Computed values

crystal  symmetry  method  calculated direct gap Eg^dir [eV]
LaBe3As3  P-31m  HSE06  1.20